Q: What does DFT (r2SCAN) give for a (100) slab of cubic MgO<sub>6</sub>Pb<sub>2</sub>W?
A: The surface energy per unit area is 0.86 J/m^2.